{"compound": "AlCu4Si", "space_group": "P-6m2", "method": "SevenNet-0 (machine-learned potential)", "lowest ω_opt(Γ) (< 0 if imaginary) [1/cm]": -41.33}
{"compound": "InAl3As4", "space_group": "P-4m2", "method": "LDA", "lowest ω_opt(Γ) (< 0 if imaginary) [1/cm]": 57.40}
{"compound": "ordered Sn0.5Ge0.5", "space_group": "P6_3mc", "method": "MACE-MPA-0 (machine-learned potential)", "lowest ω_opt(Γ) (< 0 if imaginary) [1/cm]": 48.46}
{"compound": "Ti2CN", "space_group": "P4/mmm", "method": "GFN1-xTB (tight binding)", "lowest ω_opt(Γ) (< 0 if imaginary) [1/cm]": 225.8}
{"compound": "Al3Co", "space_group": "P4/mmm", "system": "-1.2% uniaxial strain along [100]", "method": "PBE", "lowest ω_opt(Γ) (< 0 if imaginary) [1/cm]": 90.09}
{"compound": "WSe3", "space_group": "P2_1/c", "method": "PET-OMAD-S (machine-learned potential)", "lowest ω_opt(Γ) (< 0 if imaginary) [1/cm]": 30.18}
{"compound": "ordered CdSe0.5Te0.5", "space_group": "P-4m2", "system": "-1.6% biaxial strain in the (001) plane", "method": "PET-OMAD-S+D3(BJ) (machine-learned potential)", "lowest ω_opt(Γ) (< 0 if imaginary) [1/cm]": 26.79}
{"compound": "Sc3Ga5BAl3N12", "space_group": "P31m", "system": "-3% biaxial strain in the (10-10) plane", "method": "PBEsol", "lowest ω_opt(Γ) (< 0 if imaginary) [1/cm]": 79.49}
{"compound": "Au2CdSnS4", "space_group": "I-42m", "method": "PBEsol+D3", "lowest ω_opt(Γ) (< 0 if imaginary) [1/cm]": -35.96}
{"compound": "GeSiN2O", "space_group": "Cm", "system": "-2.25% biaxial strain in the (100) plane, other dimensions held", "method": "PBEsol", "lowest ω_opt(Γ) (< 0 if imaginary) [1/cm]": 210.3, "average electronic part of the relative permittivity": 3.764, "mean long-wavelength refractive index": 1.940}
{"compound": "Ge2NBr", "system": "isolated sheet", "method": "SevenNet-l3i5 (machine-learned potential)", "lowest ω_opt(Γ) (< 0 if imaginary) [1/cm]": -34.01}
{"compound": "CuI-V", "system": "-1% uniaxial strain along [110]", "method": "PET-OMAD-S+D3(BJ) (machine-learned potential)", "lowest ω_opt(Γ) (< 0 if imaginary) [1/cm]": 29.23}
{"compound": "TiS2", "space_group": "Fd-3m", "system": "on the lattice of SnS2", "method": "SevenNet-0 (machine-learned potential)", "lowest ω_opt(Γ) (< 0 if imaginary) [1/cm]": -119.3}
{"compound": "PtPd2Co", "space_group": "P2/m", "method": "EAM (force field)", "lowest ω_opt(Γ) (< 0 if imaginary) [1/cm]": 76.84}
{"compound": "Ni2GeSi", "space_group": "P21", "method": "PET-OMat-S (machine-learned potential)", "lowest ω_opt(Γ) (< 0 if imaginary) [1/cm]": 87.53}
{"compound": "SiGe", "space_group": "Imm2", "system": "+2% biaxial strain in the (001) plane", "method": "GFN1-xTB (tight binding)", "lowest ω_opt(Γ) (< 0 if imaginary) [1/cm]": 58.02}
{"compound": "AlIn2As2Sb", "space_group": "P3m1", "system": "at 1 GPa", "method": "PBEsol", "lowest ω_opt(Γ) (< 0 if imaginary) [1/cm]": 31.07}
{"compound": "TaAs", "space_group": "I4_1md", "method": "PET-MAD-S 1.6 (machine-learned potential)", "lowest ω_opt(Γ) (< 0 if imaginary) [1/cm]": 116.8}
{"compound": "VTaS5", "space_group": "Pm", "method": "PET-MAD-S 1.6 (machine-learned potential)", "lowest ω_opt(Γ) (< 0 if imaginary) [1/cm]": 12.35}
{"compound": "Sn2CuAg5", "space_group": "Immm", "method": "PBE", "lowest ω_opt(Γ) (< 0 if imaginary) [1/cm]": 36.70}
{"compound": "WTa", "space_group": "Cmmm", "system": "+1.5% uniaxial strain along [100]", "method": "EAM (force field)", "lowest ω_opt(Γ) (< 0 if imaginary) [1/cm]": 103.0}
{"compound": "Al2BiLaO6", "space_group": "Imm2", "method": "MACE-MPA-0 (machine-learned potential)", "lowest ω_opt(Γ) (< 0 if imaginary) [1/cm]": -55.12}
{"compound": "SnSi3C4", "space_group": "P-43m", "system": "-2.4% uniaxial strain along [111]", "method": "PBEsol", "lowest ω_opt(Γ) (< 0 if imaginary) [1/cm]": 217.0, "average electronic part of the relative permittivity": 8.019, "mean long-wavelength refractive index": 2.832}
{"compound": "3C-SiC", "space_group": "F-43m", "system": "+1% uniaxial strain along [110]", "method": "PBEsol", "lowest ω_opt(Γ) (< 0 if imaginary) [1/cm]": 775.1, "average electronic part of the relative permittivity": 7.090, "mean long-wavelength refractive index": 2.663, "measured": "unstrained SiC (3C, F-43m): electronic permittivity = 6.5; unstrained SiC (cubic, F-43m): refractive index = 2.65 (at 589 nm)"}
{"compound": "tetragonal PbTiO3", "space_group": "P4mm", "method": "PBEsol", "lowest ω_opt(Γ) (< 0 if imaginary) [1/cm]": 87.14}
{"compound": "LiKTe", "space_group": "P4/nmm", "system": "+2% biaxial strain in the (001) plane, other dimensions held", "method": "SevenNet-l3i5 (machine-learned potential)", "lowest ω_opt(Γ) (< 0 if imaginary) [1/cm]": 59.15}
{"compound": "NbAlSr2O6", "space_group": "P4/mmm", "method": "MACE-MPA-0 (machine-learned potential)", "lowest ω_opt(Γ) (< 0 if imaginary) [1/cm]": 55.89}
{"compound": "AlCuTe2", "space_group": "P3m1", "system": "-1% biaxial strain in the (0001) plane", "method": "PET-OMAD-S (machine-learned potential)", "lowest ω_opt(Γ) (< 0 if imaginary) [1/cm]": 34.86}
{"compound": "InF3", "space_group": "R-3c", "method": "PBE", "lowest ω_opt(Γ) (< 0 if imaginary) [1/cm]": 95.13, "average electronic part of the relative permittivity": 2.271, "mean long-wavelength refractive index": 1.507, "extraordinary minus ordinary refractive index": 0.012, "measured": "refractive index = 1.453 (at 589 nm)"}
{"compound": "ordered Nb0.5Ta0.5", "space_group": "P4/mmm", "method": "SCAN", "lowest ω_opt(Γ) (< 0 if imaginary) [1/cm]": 125.0}
{"compound": "GeSi7", "space_group": "Amm2", "system": "on the lattice of SnSi7", "method": "PET-OMat-S (machine-learned potential)", "lowest ω_opt(Γ) (< 0 if imaginary) [1/cm]": 97.42}
{"compound": "BiAgPCl", "system": "isolated sheet", "method": "LDA", "lowest ω_opt(Γ) (< 0 if imaginary) [1/cm]": 47.81}